Calculated properties

PBEsol gives the (110) facet of cubic AlYLuMg (F-43m) (5.1 Å thick) a work function Φ of 3.74 eV.

LDA predicts that the (11-20) facet of rhombohedral SnPbSeTe (R3m) (6.7 Å thick) has a conduction band minimum below the vacuum level of 4.18 eV.

r2SCAN predicts that the (111) facet of L12 Pt3V (6.8 Å thick) has a DOS within ~0.2 eV of EF of 1.074 states/eV per atom, a spin polarization ratio near the Fermi energy of 29.66 % and a largest atomic spin magnetic moment of 1.859 Bohr magnetons.

r2SCAN gives the (10-10) facet of wurtzite magnesium sulfide (10.5 Å thick) a mean distance to the closest neighbouring atom of 2.384 Å, a distance between the top and bottom atomic planes of the slab of 8.377 Å and a shortest interatomic distance of 2.319 Å.

PBEsol predicts that an Ag-for-Au substitution (AgAu) in tetragonal AuSrSi3 (I4mm) (site fraction 1/5) has a DOS within ~0.4 eV of EF of 0.270 states/eV per atom.

PBEsol gives the (010) surface of Ga2Al3P4As (Cm) (5.8 Å film) a calculated E_gap of 0.34 eV.

LDA gives a (001) film of W2MoSi6 (about 10 Å thick ({100} on the underlying tetragonal axes)) a DOS within ~0.2 eV of EF of 0.514 states/eV per atom.

PBE gives the (0001) facet of hexagonal Rh3W (P63/mmc) (4.4 Å thick) a mean distance to the closest neighbouring atom of 2.524 Å, a distance between the top and bottom atomic planes of the slab of 2.172 Å and a shortest interatomic distance of 2.524 Å.

HSE06@PBE gives tetragonal InYN2 (P4/nmm) a calculated minimum direct band gap of 1.861 eV.

SCAN gives the (110) surface of zinc-blende CdTe (F-43m) (11.7 Å film) a conduction band minimum below the vacuum level of 3.98 eV. As measured, CdTe (zinc blende, F-43m) has an electron affinity of 4.28 eV (300 K).

optB88-vdW gives a sheet of Sn2PtS4Se2 (C2/m) (1 layer) a conduction band minimum below the vacuum level of 5.00 eV.

LDA gives a nanosheet of monoclinic SnTiSSe3 (Pm) (1 monolayer) a DOS within ~0.2 eV of EF of 0.209 states/eV per atom.